Calculated properties

compound  system  functional  remark  ground-state partial charge on C from Bader analysis [e]  Bader charge on C in the core-hole state, including the charge of the hole [e]  extra electrons in the adsorbate's Bader volumes with the core hole relative to the ground state (overestimate of charge transfer)
beta-Si3N4 (0001) (clean surface)  C atom (bonded to H and 2 C, and to Si of the surface) of intact adsorbed HfCp(NMe2)3, adsorbed at an areal density of 0.67/nm²  r2SCAN on r2SCAN+rVV10 geometries  the surface is metastable, as it has a lower form; partly dissociated, with a bond stretched by over 18%; at best metastable, as a reacted form is lower  -0.62  -1.40  0.26